DFT (PBEsol) run on PtPdSi2 (space group P2_1), in the unit cell of CoPdSi2 finished: DOS within ~0.2 eV of EF = 0.258 states/eV per atom
PBE+D3 run on Se (space group Pm-3m) finished: DOS within ~0.2 eV of EF = 0.496 states/eV per atom, mean Fermi velocity ⟨vF⟩ = 15.89 10⁵ m/s, ΔE relative to P3221 = 125.8 meV per atom
DFT-LDA run on Ge (space group Ia-3), +3% biaxial strain in the (110) plane finished: DOS within ~0.2 eV of EF = 0.202 states/eV per atom
PBE+D3(BJ) run on TeO2 (space group P4_2/mnm) (remark: doubtful) finished: DOS within ~0.2 eV of EF = 0.043 states/eV per atom